Calculated properties

At the EAM (force field) level, intermetallic TaMo₅ (010) (#65) (6.7 Å thick film) shows a surface energy γ of 2.08 J m⁻². At the PBE level, titanium molybdenum carbide (TiMoC) (#156) shows a near-Fermi-level density of states (DOS, window half-width ≈ 0.2 eV) of 0.623 states/eV per atom and an average vF of 2.090 10⁵ m/s. According to PBE, As substituting for O (next to 2 Nb and 1 Ta) in TaNbO5 (Pmn21) (1 in 20) has a substitution energy of 6.57 eV. According to BLYP+D3, a two-dimensional structure of ZnPS₃ (#12) (3-layer slab) has a valence band maximum below the vacuum level of 5.73 eV. According to PBE, a titanium dopant on a hafnium site in ordered Hf₀.₅Zr₀.₅C (#166) (substituted fraction x = 1/7) has a substitution energy of 0.64 eV. At the PBE level, the (10-10) surface of VTaC2 (R-3m) (3.6 Å film) shows an average nearest-neighbour interatomic distance of 2.036 angstrom, a film thickness measured between the outermost atomic centers of 2.221 angstrom and a minimum atomic pair distance r_min of 1.987 angstrom. According to PBE, the (010) surface of Sc2GaN3 (Immm) (6.8 Å film) has a valence band maximum below the vacuum level of 4.07 eV. At the r²SCAN level, ordered Ba₀.₅Sr₀.₅Bi₃ (#123) (remark: doubtful: it includes the strain energy of another functional's geometry) shows a ΔEf of -0.47 eV atom⁻¹. At the PET-OMAD-S+D3(BJ) (machine-learned potential) level, Ir2SbAsS2 (P21) shows a bulk modulus K of 170 GPa. At the r²SCAN level, intermetallic Ag₃Al (#59) shows a unit-cell edge length a of 4.633 angstrom, a b lattice parameter of 5.686 angstrom, a unit-cell parameter c of 5.049 angstrom, a calculated density of 8.754 g/cm3, an average nearest-neighbour interatomic distance of 2.829 angstrom and a minimum atomic pair distance r_min of 2.825 angstrom. In experiments on Ag3Al (Mn type (cP20), P4332), the density is 8.7 g/cm³. According to LDA, LaSiGeNbO₈ (#119) has an isotropic aggregate VS of 3.707 km s⁻¹ and a Debye temperature from elastic constants of 542.8 K. At the PBEsol level, ordered Ga₀.₇₅Al₀.₂₅N (#65) shows a calculated max. energy gap near EF of 0.771 eV and a calculated energy separation between the highest filled and lowest empty states of 0.771 eV. Experimentally, Ga0.75Al0.25N (alloy) has an optical gap of 4.2 eV (film, nanostructure, 10 K, approximate absorption edge, waveguide layer in GaN quantum dot heterostructure, photoluminescence excitation). According to PET-OMAD-S (machine-learned potential), InGaN2 (Cm) has a cell volume per atom of 13.3 Å3/atom. At the PBEsol level, the (100) face of sodium manganese phosphide (NaMnP) (#129) (5.6 Å thick film) shows a surface energy γ of 1.15 J m⁻². According to PBE+D3(BJ), a neutral Se vacancy (site 2 of 3) in WMoSSe3 (P3m1) (24-atom cell) has an average nearest-neighbor outward relaxation at the defect site of -0.065 angstrom and a maximum host-atom displacement of 0.079 angstrom. At the PW91 level, a sheet of BiSbTeSe2 (remark: doubtful) shows an electron affinity of 4.77 eV. According to revTPSS, a scandium dopant on a tin site in SnOS (#198) (substituted fraction x = 1/8) (remark: doubtful: the moment doesn't fit the electron count, so bands are partly filled on this k-mesh) has a total magnetic moment per cell of 0.588 μ_B and a highest spin magnetic moment among all atomic sites of 0.043 μ_B. According to MS2, a two-dimensional structure of NiClI (#160) (2-layer slab) (remark: doubtful) has an electron affinity of 4.11 eV. At the r²SCAN+rVV10 level, neutral interstitial hydrogen in W₂SSeTe₂ (#156) (calculated in a cell of 24 atoms) shows a maximum host-atom displacement of 0.075 angstrom. According to PBEsol, ordered W₀.₅Mo₀.₅Si₂ (#65) has a near-Fermi-level density of states (DOS, window half-width ≈ 0.2 eV) of 0.080 states/eV per atom. At the PBEsol level, CsCNS (100) (#62) (12.3 Å thick film) shows an electron affinity of 1.38 eV. At the LDA level, a two-dimensional structure of NbWS₂Se₂ (#8) (1 layer thick) shows a near-Fermi-level density of states (DOS, window half-width ≈ 0.2 eV) of 0.537 states/eV per atom. At the r²SCAN level, intermetallic Ni₃Sn₂Bi₂ (001) (#12) (15.7 Å thick film) shows an average nearest-neighbour interatomic distance of 2.613 angstrom, a film thickness measured between the outermost atomic centers of 13.50 angstrom and a minimum atomic pair distance r_min of 2.515 angstrom. At the PBE level, the (11-20) surface of CuGaS2 (P3m1) (7.6 Å film) shows an electron affinity of 4.32 eV.